tetragonal SrCu2O2 (I41/amd), +2% strain along [001], no Poisson relaxation by DFT-PBEsol => energy relative to the unstrained cell 3.359 meV/atom, uniaxial stress, positive in tension 3.893 GPa
tetragonal ScZrRuCo (P4mm), under biaxial strain of +2.4% in the (100) plane by optPBE-vdW => volume 17 Å³ per atom
orthorhombic HgZn4Se4Te (Imm2) by PBEsol+D3(BJ) (remark: doubtful) => hole mass (harmonic mean over directions) 0.505 m_e
ScAgZnAl (F-43m) by OFR2 => mean Fermi velocity 8.171 10⁵ m/s